Computed values

[DFT-HSE06] CuMg5O6 (space group C2/m), temperature: 300: 4ph share of the total scattering rate of heat-carrying phonons at 300 K (HSE06 phonon BTE) = 7.7 %, Λ_50 at 300 K (phonon BTE, HSE06) = 16.9 nm, relative increase in HSE06 κ_ph at T = 300 K with all elements monoisotopic = 6.2 %
[DFT-HSE06] CrRhF6 (space group P312), temperature: 300: 4ph share of the total scattering rate of heat-carrying phonons at 300 K (HSE06 phonon BTE) = 6.1 %, Λ_50 at 300 K (phonon BTE, HSE06) = 62.8 nm
[DFT-HSE06] K3Na3Ni4O8 (space group P1), temperature: 300: 4ph share of the total scattering rate of heat-carrying phonons at 300 K (HSE06 phonon BTE) = 11.8 %, Λ_50 at 300 K (phonon BTE, HSE06) = 5.2 nm
[DFT-HSE06] NiGeO3 (space group C2/c), temperature: 300: 4ph share of the total scattering rate of heat-carrying phonons at 300 K (HSE06 phonon BTE) = 4.0 %, Λ_50 at 300 K (phonon BTE, HSE06) = 74.2 nm
[DFT-HSE06] VO (space group Pmmn), temperature: 300: 4ph share of the total scattering rate of heat-carrying phonons at 300 K (HSE06 phonon BTE) = 6.0 %, Λ_50 at 300 K (phonon BTE, HSE06) = 64.7 nm